Calculations on La$_2$PdSb$_2$ (space group P6$_3$mc, No. 186) with r2SCAN+rVV10 yield an absorption cross section per unit volume of a small sphere in water from 400 to 700 nm of 13 μm²/μm³ and an absorption cross section per unit volume of a small sphere in water from 700 to 1350 nm of 3.9 μm²/μm³.